compound & symmetry & case & theory & remark & result \\
\hline
a-InGaO (In:Ga = 3:1) & - & Ga atom (with a share of the trapped electrons; neighbours O at 1.84, 1.85 and 2.01 Å; nearest metal In at 2.68 Å; 1.64 Å from the defect) at an O vacancy (charge 0; the missing O was bonded to 2 In and 1 Ga; nearest metals In at 1.6 Å, Ga at 1.6 Å, In at 2.3 Å, In at 3.2 Å and Ga at 3.5 Å) & LAK on r2SCAN geometries & such values missed their lab check; a learned potential made the glass & nuclear quadrupole coupling constant C_Q of ⁷¹Ga 29.5 MHz; quadrupolar asymmetry 0.32 \\
HfO2(-111) (monoclinic, fluorinated, F coverage 18.3 nm⁻²) & - & I atom (bonded to Hf, and to Hf of the surface) of intact adsorbed HfI4, adsorbed at an areal density of 0.76/nm² & HSE06 ΔSCF on r2SCAN+rVV10 geometries & not checked against measurements; the surface is metastable, as it has a lower form; at best metastable, as a reacted form is lower; a bond of the surface opens & I 3d5/2 core-electron binding energy shift (ΔCEBE) relative to I bound to Hf in an isolated HfI4 molecule -0.82 eV \\
a-InZnO (In:Zn = 5:1) & - & In atom (neighbours O at 2.04, 2.06, 2.09 and 2.28 Å; nearest metal Zn at 3.19 Å; 1.94 Å from the defect) at an O vacancy with one H 2.3 Å away (charge 0; as H on metal; the missing O was bonded to 3 In; the metals nearest to the vacant site are In at 1.9 Å, In at 2.1 Å, In at 2.2 Å, In at 2.9 Å and In at 3.3 Å) & r2SCAN & not checked against measurements; a learned potential made the glass; it may ionize in a larger cell; this method's Ga and In couplings were 30 to 70% too small in two measured radicals; the isotropic part lacks core polarization; this form is never the stable one in HSE06 & ¹¹⁵In isotropic hyperfine coupling constant 1218 MHz; A_min(¹¹⁵In) (hyperfine principal value of smallest magnitude) 1170 MHz; ¹¹⁵In hyperfine interaction along the principal axis of second-strongest coupling 1174 MHz; ¹¹⁵In HFCC (largest-magnitude principal component) 1310 MHz \\
monoclinic ZrO2 & - & Cl_O–Ta_Zr center, charge -1, spin 1/2, on the O site with 3 Zr at a mean 2.09 Å, about C1 symmetry, nucleus: Zr with 6 O at 2.03 to 2.26 Å and 1 Cl at 2.60 Å, 3.64 Å from the atom with the most spin & HSE06 & hardly checked against measurements for such a metal; this charge is never the stable one; the isotropic part is numerically unsure by about 3 MHz; the isotropic part lacks core polarization & smallest-magnitude principal value of the ⁹¹Zr hyperfine tensor -12.7 MHz; intermediate-magnitude principal value of the ⁹¹Zr hyperfine tensor -13.3 MHz; ⁹¹Zr principal hyperfine coupling constant of largest magnitude -15.8 MHz \\
h-BN & P6_3/mmc & Mg_B–H_i center, at the measured lattice, charge -1, spin 1/2, about Cs symmetry, nucleus: Mg with 4 N at 1.95 to 2.25 Å and 1 H at 2.07 Å, part of the defect, 2.36 Å from the atom with the most spin & PBEsol on HSE06 geometries & this charge is never the stable one; the isotropic part lacks core polarization & isotropic hyperfine constant a(²⁵Mg) -54.1 MHz; b(²⁵Mg) = (A∥ − a)/2 -3.75 MHz \\
Os1 Si1 & Pm-3m & unsupported 3.95-nm-thick nanosheet with (110) faces, made, 19 atomic layers thick, [001] transport at 300 K, states projected onto atom-centered spheres & r2SCAN & - & G_surf/G_total (ballistic, surface states having over 75% of their weight within 5 Å of the surface) 24 % \\
wurtzite AlN & - & Ca_Al–H_i center, charge -1, spin 1/2, about Cs symmetry, nucleus: Al with 4 N at 1.88 to 1.90 Å, 4.02 Å from the atom with the most spin & r2SCAN on HSE06 geometries & this charge is never the stable one; the isotropic part lacks core polarization & ²⁷Al Fermi contact coupling A_iso 25.5 MHz; ²⁷Al dipolar hyperfine coupling b (A∥ = a_iso + 2b) 2.23 MHz \\
clean (110) facet of RuO2 & - & ordered monolayer of the thiol C6H6S (R-SH → RS* + H*, R = phenyl, H* on a surface anion), packing density 5.1 molecules/nm², 2 per supercell & r2SCAN+rVV10 on rev-vdW-DF2 geometries & this kind of calculation missed its lab check; r2SCAN+rVV10's magnetism here may be an artefact; such changes were mostly too negative; without spin, though the layer may be magnetic & work-function modification Δϕ due to the coating -2.07 eV \\